DFT results

Q: What does r2SCAN+D3(BJ) give for CdHg3ZnS5 (space group R3m) (under 1.5 GPa pressure)?
A: The theoretical smallest direct gap is 0.392 eV.

Task: estimate the SCAN result for CaMg3Ta2N6 (space group P1) (on the lattice of CaMg3As2N6).
Answer: theoretical smallest direct gap 3.434 eV

Task: estimate the DFT-PBEsol result for CdZn2S3 (space group P3m1) (+0.8% (11-20) biaxial strain).
Answer: theoretical smallest direct gap 1.331 eV

Task: estimate the DD-r2SCANH result for Ca3CdO4 (space group Pmmm) (-0.5% (001) biaxial strain).
Answer: theoretical smallest direct gap 5.436 eV

Task: estimate the mTASK result for MgTiIrGa (space group F-43m) (+2% uniaxial deformation along [111]).
Answer: theoretical smallest direct gap 1.599 eV

Q: What does DFT-PBEsol give for Cs2InBiIBr5 (space group P1)?
A: The theoretical smallest direct gap is 0.750 eV.

Task: estimate the AK13 result for CdO (space group I4/m).
Answer: theoretical smallest direct gap 1.589 eV
When CdO (Fm-3m) is measured, the smallest direct gap is 2.29 eV (polycrystal, Burstein-shifted, degenerate n-type, 0.9-1.6e20 electrons per cm3, photocurrent quantum-yield spectra).

Task: estimate the HISS result for ordered GeS0.8Se0.2 (space group I4/mmm).
Answer: theoretical smallest direct gap 0.429 eV